Simulation summary

compound	symmetry	case	functional	remark	result
NaAg4Cl5	I4/mmm	-	PET-OMat-S (machine-learned potential)	-	formation energy from the elements -0.8 eV/atom
ZrPd$_2$Ga	P6$_3$/mmc, hexagonal	-	DFT (LDA)	-	atomic volume 16 Å3/atom
TaCr$_2$	Fd$\bar{3}$m, cubic	+1.5% biaxial strain parallel to (111)	hybrid DFT (HSE06)	without LO-TO splitting	highest-frequency Γ mode without LO–TO splitting 405 1/cm
HgZnTe$_2$	P$\bar{4}$m2, tetragonal	+1.5% biaxial strain parallel to (001)	PET-OMat-S (machine-learned potential)	-	direction-averaged lattice contribution to the thermal conductivity at 300 K 1.688 W/m·K; κ$_L$ perpendicular to c at 300 K 1.954 W/m·K; κ$_L$,c(300 K) 1.155 W/m·K; orientation-averaged phonon thermal conductivity at 300 K for isotopically pure material 1.700 W/m·K
TiAuZn	P4mm, tetragonal	-	DFT-PBEsol	doubtful: two programs disagree under PBEsol	net magnetic moment μ 0.1 μB/atom
LaMgAsO	P4/nmm, tetragonal	-	SevenNet-0 (machine-learned potential)	-	single-crystal elastic constant C44 32.55 GPa; Poisson's ratio from the Hill-averaged bulk and shear moduli 0.272; polycrystalline longitudinal sound velocity 4.702 km s⁻¹; speed of sound (shear waves, polycrystal) 2.631 km s⁻¹; Debye temperature from elastic constants 320.7 K
MoPd$_2$	Immm, orthorhombic	-	LAK	-	theoretical energy band gap 0.0 eV
BaPtInSn$_2$	Imm2, orthorhombic	-	r2SCAN+SOC	-	density of states N(E) averaged over approximately E$_F$ ± 0.2 eV 0.394 states/eV per atom
Rb$_3$Bi$_3$Te$_2$SSe$_3$	Cm, monoclinic	-	DFT-PBEsol	-	lowest zone-centre optic mode frequency (negative when imaginary) 42.96 1/cm
Mg$_4$ZnS$_2$Te$_2$Se	Cm, monoclinic	-	DFT-PBEsol	-	mean clamped-ion dielectric constant 5.450; n$_∞$ (orientational average) 2.335
Zn$_5$Se$_3$STe	Cm, monoclinic	-	DFT (r2SCAN)	-	d$_{min}$(S–first shell) 2.346 Å; longest S bond length in the first coordination shell 2.387 Å
WMo$_5$Al$_2$	P$\bar{4}$m2, tetragonal	-	hybrid DFT (HSE06)	doubtful: it includes the strain energy of another functional's geometry	formation energy from the elements -0.2 eV/atom
CsMgAuTe$_2$	Cmme, orthorhombic	-	DFT-PBEsol	-	lowest zone-centre optic mode frequency (negative when imaginary) -26.77 1/cm; mean clamped-ion dielectric constant 6.020; n$_∞$ (orientational average) 2.454
orthorhombic perovskite calcium zirconium oxide	-	-	DFT-PBEsol	without LO-TO splitting	highest-frequency Γ mode without LO–TO splitting 760 1/cm
Na$_3$AlP$_2$	Ibam, orthorhombic	-	r2SCAN+SOC	-	formation energy from the elements -0.7 eV/atom
Ba$_2$TaO$_4$	I4/mmm, tetragonal	at a pressure of 6 GPa	DFT (r2SCAN)	-	density of states N(E) averaged over approximately E$_F$ ± 0.2 eV 0.284 states/eV per atom